Simulation summary

crystal  case  method  remark  mean energy of the Ti d level in the valence band (above the valence band edge) [eV]  bottom of the Ti d level in the valence band (above the valence band edge) [eV]  top of the Ti d level in the valence band (above the valence band edge) [eV]  filling of the Ti d level in the valence band [%]  share on Ti of the Ti d level in the valence band [%]
bulk Si (Fd-3m) containing Ti_Si defects at a site fraction of 1.56% (7.7×10²⁰ cm⁻³)  periodic array of neutral dopants, at the undoped r2SCAN lattice, no spin-orbit coupling  LAK on r²SCAN geometries  not checked against measurements  -0.51  -0.90  -0.28  100  30